DFT results

Al2ZrN2 (space group R-3m), on the lattice of Sc2ZrN2 by r²SCAN+D3(BJ) => computed band gap 0.00 eV
magnesium hafnium oxide (Mg2HfO4) (space group C2/m) by LDA+U => computed band gap 3.81 eV